When the (010) surface of monoclinic PdPtSe4 (space group P21/c) (8.9 Å thick film) is calculated with DFT-PBE, the electron affinity is 4.4 eV. We ran DFT (LDA) on the (111) surface of diamond cubic silicon (H-terminated 9.5 Å slab) and found that its electron affinity is 3.9 eV. When the (100) surface of monoclinic Sc2O3 (scandium oxide) (space group C2/m) (5.6 Å thick film) is calculated with DFT-PBEsol, the electron affinity is 2.6 eV. We ran revTPSS on the (10-11) surface of trigonal Li2N2Sn (space group P-3m1) (7.6 Å thick film) and found that its electron affinity is 2.6 eV. When the (11-20) surface of rhombohedral ordered Cd0.5Zn0.5S (space group R3m) (8.0 Å thick film) is calculated with PBE0@PBE, the electron affinity is 3.5 eV. When the (010) surface of orthorhombic ordered Sn0.5Si0.5O2 (space group Cmmm) (9.8 Å thick film) is calculated with DFT-PBE, the electron affinity is 5.8 eV. We ran DFT-r2SCAN on the (001) surface of rocksalt magnesium oxide (6.2 Å thick film) and found that its electron affinity is 1.3 eV. Measurements on MgO (Fm-3m) find an electron affinity of 1 eV. When the (11-20) surface of trigonal CGeSi2 (space group P3m1) (7.0 Å thick film) is calculated with optB88-vdW, the electron affinity is 4.4 eV. We ran PBE+D3(BJ) on a (110) surface slab of GaBi (gallium bismuthide) (thickness ≈ 11 Å, Sb substituted for the outermost Bi) and found that its electron affinity is 4.1 eV. When the (010) surface of monoclinic La3LuO6 (space group Cm) (7.7 Å thick film) is calculated with DFT-r2SCAN, the electron affinity is 1.0 eV. When a free-standing 2D crystal of 1T-hafnium diselenide (space group P-3m1) (2 monolayers) is calculated with DFT (LDA), the electron affinity is 5.4 eV. When the (0001) surface of ilmenite-type calcium stannate (20.3 Å thick film) is calculated with AM05, the electron affinity is 0.9 eV.